Simulation summary

At the r2SCAN meta-GGA level, MgTi2Mo in P4/mmm shows an average DOS within approximately ±0.2 eV of the Fermi level of 0.958 states/eV per atom and a Fermi velocity averaged over the Fermi surface of 2.693 10⁵ m/s. According to HSE12s, the (110) face of Ir₄Co intermetallic in I4/m, tetragonal (thickness t = 4.2 Å) has an average DOS within approximately ±0.2 eV of the Fermi level of 0.570 states/eV per atom, a spin polarisation of the electronic states near the Fermi level of -4.33 % and a largest local spin magnetic moment μ_spin of 2.601 μB.